## LaN(100) on monoclinic BiVO4(010)
r2SCAN+rVV10 with HSE06 band edges results
VBM of LaN relative to BiVO4: 2.47 eV
CBM of LaN relative to BiVO4: -0.0243 eV

## MgV2O6(001) on MoSe2(0001)
r2SCAN+rVV10 with HSE06 band edges results
VBM of MgV2O6 relative to MoSe2: -2.72 eV
CBM of MgV2O6 relative to MoSe2: -0.144 eV

## CuGaS2(101) on GaAs(110)
r2SCAN+rVV10 with HSE06 band edges results
VBM of CuGaS2 relative to GaAs: -0.562 eV
CBM of CuGaS2 relative to GaAs: 0.316 eV

## Sb2Te3(0001) on CaCrO4(100)
r2SCAN+rVV10 with HSE06 band edges results
VBM of Sb2Te3 relative to CaCrO4: 3.29 eV
CBM of Sb2Te3 relative to CaCrO4: -0.0624 eV

## CuGaS2(110) on HgCdTe2(112) [zincblende (110)]
r2SCAN+rVV10 with HSE06 band edges results
VBM of CuGaS2 relative to HgCdTe2: -0.401 eV
CBM of CuGaS2 relative to HgCdTe2: 1.35 eV

## Si(110) on AlInN2(100) [wurtzite (11-20)]
r2SCAN+rVV10 with HSE06 band edges results
VBM of Si relative to AlInN2: 1.27 eV
CBM of Si relative to AlInN2: -0.126 eV

## monoclinic Al2O3(100) on BiOBr(001)
r2SCAN+rVV10 with HSE06 band edges results
VBM of Al2O3 relative to BiOBr: 0.0137 eV
CBM of Al2O3 relative to BiOBr: 3.86 eV

## SnS(100) on Si(111)
r2SCAN+rVV10 with HSE06 band edges results
VBM of SnS relative to Si: -0.287 eV
CBM of SnS relative to Si: -0.174 eV

## MgSb2O6(100) on RuSi(100)
r2SCAN+rVV10 with HSE06 band edges results
VBM of MgSb2O6 relative to RuSi: -3.35 eV
CBM of MgSb2O6 relative to RuSi: -0.779 eV

## MgCN2(11-20) on B4C(010)
r2SCAN+rVV10 with HSE06 band edges results
VBM of MgCN2 relative to B4C: -0.877 eV
CBM of MgCN2 relative to B4C: 0.366 eV

## HfS2(0001) on SrS2(001)
r2SCAN+rVV10 with HSE06 band edges results
VBM of HfS2 relative to SrS2: -0.206 eV
CBM of HfS2 relative to SrS2: -0.736 eV

## Fd-3m Si(111) on P-3m1 La2O3(0001)
r2SCAN+rVV10 with HSE06 band edges results
VBM of Si relative to La2O3: 3.61 eV
CBM of Si relative to La2O3: -0.546 eV
expt.: the interface of Si with La2O3: valence band offset = 3 eV (in size, film, XPS), conduction band offset = 2.3 eV (in size, film, XPS)

## Na2S(111) on BaS3(100), coincidence cell 2
r2SCAN+rVV10 with HSE06 band edges results
VBM of Na2S relative to BaS3: 0.0981 eV
CBM of Na2S relative to BaS3: 1.23 eV

## Ba3SiO5(001) on monoclinic BiVO4(010)
r2SCAN+rVV10 with HSE06 band edges results
VBM of Ba3SiO5 relative to BiVO4: 1.12 eV
CBM of Ba3SiO5 relative to BiVO4: 2.92 eV

## Fm-3m Xe(100) on P4/mmm K2PtCl4(001)
r2SCAN+rVV10 with HSE06 band edges results
VBM of Xe relative to K2PtCl4: -3.40 eV
CBM of Xe relative to K2PtCl4: 0.498 eV

## TiS3(001) on Ge(110), coincidence cell 2
r2SCAN+rVV10 with HSE06 band edges results
VBM of TiS3 relative to Ge: -0.521 eV
CBM of TiS3 relative to Ge: -0.106 eV

## SnTe(111) on ZnTiO3(0001)
r2SCAN+rVV10 with HSE06 band edges results
VBM of SnTe relative to ZnTiO3: 3.88 eV
CBM of SnTe relative to ZnTiO3: -0.627 eV

## P-3m1 ZrS2(0001) on I-42d AgAlS2(101), fit 2
r2SCAN+rVV10 with HSE06 band edges results
VBM of ZrS2 relative to AgAlS2: -0.705 eV
CBM of ZrS2 relative to AgAlS2: -2.23 eV

## K2O(111) on Ge(111)
r2SCAN+rVV10 with HSE06 band edges results
VBM of K2O relative to Ge: -0.769 eV
CBM of K2O relative to Ge: 1.78 eV

## I-42d AgAlSe2(101) on Pbam PbZrO3(001)
r2SCAN+rVV10 with HSE06 band edges results
VBM of AgAlSe2 relative to PbZrO3: 1.54 eV
CBM of AgAlSe2 relative to PbZrO3: 0.318 eV

## ZnF2(100) on Ta3N5(001)
r2SCAN+rVV10 with HSE06 band edges results
VBM of ZnF2 relative to Ta3N5: -3.53 eV
CBM of ZnF2 relative to Ta3N5: 0.389 eV

## Ga2AsP(100) [zincblende (110)] on SrN6(001)
r2SCAN+rVV10 with HSE06 band edges results
VBM of Ga2AsP relative to SrN6: 2.55 eV
CBM of Ga2AsP relative to SrN6: -0.601 eV

## InGaN2(100) [wurtzite (11-20)] on hexagonal CuAlO2(10-10), coincidence cell 2
r2SCAN+rVV10 with HSE06 band edges results
VBM of InGaN2 relative to CuAlO2: 1.21 eV
CBM of InGaN2 relative to CuAlO2: -0.702 eV

## Bi2TeO5(100) on WS2(0001)
r2SCAN+rVV10 with HSE06 band edges results
VBM of Bi2TeO5 relative to WS2: -0.588 eV
CBM of Bi2TeO5 relative to WS2: 0.995 eV